| Formula | Space group | Case | Functional | Result |
|---|---|---|---|---|
| Zr2Al3C4 | P63/mmc | (10-10) surface, ending in Al2C (out of Al4C4) over AlC2 (out of Zr2AlC2), 2 Zr (out of Zr2AlC2), Al2C3 (out of Al4C4) and Zr2AlC2 | r²SCAN | change in distance of the outermost Al atoms from the slab midplane on relaxation -0.25 angstrom; change in distance of the outermost C atoms from the slab midplane on relaxation -0.04 angstrom |
| InCrO₄ | Cmcm, orthorhombic | (112) slab, O termination above O, O, O and Cr | r2SCAN+U | change in distance of the outermost O atoms from the slab midplane on relaxation 0.49 angstrom |
| Sr₃Se₂S | P3̄m1, trigonal | (101̄1) slab, a half layer of S termination above Sr | r2SCAN+rVV10 | change in distance of the outermost S atoms from the slab midplane on relaxation -0.14 angstrom |
| serrabrancaite (MnPO₄·H₂O) | - | (111) slab, O termination above O | r2SCAN+U | change in distance of the outermost O atoms from the slab midplane on relaxation -0.07 angstrom |
| Pd2Al | Pnma | (100) surface, ending in Pd over Pd | r²SCAN | change in distance of the outermost Pd atoms from the slab midplane on relaxation -0.17 angstrom |
| Ni3V2O8 | Cmce | (010) surface, ending in half a plane of O over NiVO2 | r2SCAN+U | change in distance of the outermost O atoms from the slab midplane on relaxation -0.08 angstrom |
| L12 ZrIr3 | Pm-3m | (100) surface, ending in half a plane of Ir over ZrIr | r²SCAN | change in distance of the outermost Ir atoms from the slab midplane on relaxation -0.25 angstrom |
| SrPdIn | Pnma | (101) surface, ending in SrPd over Sr | r²SCAN | change in distance of the outermost Pd atoms from the slab midplane on relaxation -0.31 angstrom; change in distance of the outermost Sr atoms from the slab midplane on relaxation 0.04 angstrom |
| ScSnO₂ | R3̄m, rhombohedral | (101̄1) slab, a half layer of Sn termination above O | r²SCAN | change in distance of the outermost Sn atoms from the slab midplane on relaxation -0.16 angstrom |
| DyCrB₄ | Pbam, orthorhombic | (100) slab, B (out of DyCrB₂) termination above B, DyCrB (out of DyCrB₂) and B | r²SCAN | change in distance of the outermost B atoms from the slab midplane on relaxation -0.31 angstrom |
| ZrGe₂O₆ | C2/c, monoclinic | (111̄) slab, O termination above Ge | r²SCAN | change in distance of the outermost O atoms from the slab midplane on relaxation -0.13 angstrom |
| Li2Sr3 | P42/mnm | (100) surface, ending in Sr over Sr and 2 Li | r²SCAN | change in distance of the outermost Sr atoms from the slab midplane on relaxation -0.08 angstrom |
| YbPd₂Ge₂ | I4/mmm, tetragonal | (103) slab, Pd termination above Ge | r²SCAN | change in distance of the outermost Pd atoms from the slab midplane on relaxation -0.38 angstrom |
| Zr3NiO | Cmcm | (001) surface, ending in half a plane of O over Zr | r²SCAN | change in distance of the outermost O atoms from the slab midplane on relaxation -0.25 angstrom |
| Li2CdSiS4 | Pmn21 | (120) surface, ending in Li over S, Cd, half a plane of S and S | r²SCAN | change in distance of the outermost Li atoms from the slab midplane on relaxation -0.28 angstrom |
| Sc₃ZnO | Pm3̄m, cubic | (110) slab, a half layer of Sc termination above ScZnO | r²SCAN | change in distance of the outermost Sc atoms from the slab midplane on relaxation -0.35 angstrom |
| Pd₅TlAs | P4/mmm, tetragonal | (101) slab, a half layer of Pd termination above Pd and Pd | r²SCAN | change in distance of the outermost Pd atoms from the slab midplane on relaxation -0.26 angstrom |
| dolomite-type CaSn(BO₃)₂ | - | (0001) slab, a half layer of Ca termination above BO₃ | r²SCAN | change in distance of the outermost Ca atoms from the slab midplane on relaxation -0.57 angstrom |
| titanite-type CaAlTaO₅ | - | (112̄) slab, O termination above O and CaAlO | r²SCAN | change in distance of the outermost O atoms from the slab midplane on relaxation -0.77 angstrom |
| ErCo₂B₂ | I4/mmm, tetragonal | (001) slab, a half layer of Er termination above B | r²SCAN | change in distance of the outermost Er atoms from the slab midplane on relaxation -0.33 angstrom |
| Ba₃Al₂P₄ | Pnma, orthorhombic | (011) slab, Ba termination above AlP | r2SCAN+rVV10 | change in distance of the outermost Ba atoms from the slab midplane on relaxation -0.17 angstrom |
| InTe | Fm-3m | (100) surface, ending in InTe over InTe | r2SCAN+rVV10 | change in distance of the outermost In atoms from the slab midplane on relaxation -0.01 angstrom; change in distance of the outermost Te atoms from the slab midplane on relaxation 0.25 angstrom |
| CeCo₂Si₂ | I4/mmm, tetragonal | (101) slab, Si termination above Co | r²SCAN | change in distance of the outermost Si atoms from the slab midplane on relaxation -0.02 angstrom |
| Hf2AlSi2 | Immm | (121) surface, ending in Hf over Si | r²SCAN | change in distance of the outermost Hf atoms from the slab midplane on relaxation -0.30 angstrom |